Computed values

With transition-state theory on optB88-vdW//r2SCAN+rVV10, we obtain for bis(ethylcyclopentadienyl)ruthenium adsorbed on a full inhibitor layer of 1,3-diisopropylimidazol-2-ylidene (bound by IiPr + H* → C9H17N2*; 0.7 per nm²) on a-SiO2 with a surface OH coverage of 4.1 per nm² (slab cell with a surface area of 1.45 nm²) (remark: not checked against measurements; one patch of a glass that a learned potential made; the slab has a lower form; with estimated vibrations) an Arrhenius activation energy Ea,des for desorption of the intact molecule, T = 250 °C of 1.04 eV, a log10[k_des,mol (s⁻¹)] at 150 °C of 5.8, a log10[k_des,mol (s⁻¹)] at 250 °C of 8.2 and a log10[k_des,mol (s⁻¹)] at 350 °C of 9.8.

With transition-state theory on HSE06-D3(BJ)//r2SCAN+rVV10, we obtain for MoCl5 adsorbed on a full inhibitor layer of acetylacetone (enol) (bound by Hacac + NH2* → C5H7O2* + NH3; 3.4 per nm²) on a-Si3N4 with 4.3 NH2/nm² and 4.3 NH/nm² (slab cell with a surface area of 1.16 nm²) (remark: not checked against measurements; one patch of a glass that a learned potential made; the slab has a lower form; with estimated vibrations) an Arrhenius activation energy Ea,des for desorption of the intact molecule, T = 400 °C of 1.41 eV, a log10[k_des,mol (s⁻¹)] at 250 °C of 5.5, a log10[k_des,mol (s⁻¹)] at 400 °C of 8.5 and a log10[k_des,mol (s⁻¹)] at 550 °C of 10.4.